DFT results

Mg6Rh3Sn (space group P4/mmm) was studied in PBEsol, where its calculated band gap equals 0.00 eV. Within an optimally tuned hybrid with spin-orbit coupling, HgCdBr4 (space group R-3m) is found to have a calculated band gap of 3.78 eV. Ti2Co2SnTe (space group P-4m2) was studied in HSE06, where its calculated band gap equals 1.32 eV. Within HSE06, LiScTi2O6 (space group R3) is found to have a calculated band gap of 5.22 eV. MgCu5Cd4 (space group P4/mmm) was studied in r2SCAN, where its calculated band gap equals 0.00 eV. Within HSE06, Sr3Eu3Mg2Si4O16 (space group P2/c) is found to have a calculated band gap of 3.00 eV. beryllium imide (space group P-3m1) was studied in HSE06, where its calculated band gap equals 4.56 eV. ZnIn2GeN4 (space group I-42m) was studied in HSE06, where its calculated band gap equals 1.52 eV. Within r2SCAN, La2CuGe3 (space group P-6m2) is found to have a calculated band gap of 0.00 eV. Y3Zr9Pt9Au3Sb16 (space group R3m) was studied in HSE06, where its calculated band gap equals 0.25 eV. Within HSE06, MgAs4 (space group P41212) is found to have a calculated band gap of 1.47 eV. Cs2LiBiO3 (space group Pnma) was studied in HSE06, where its calculated band gap equals 3.67 eV.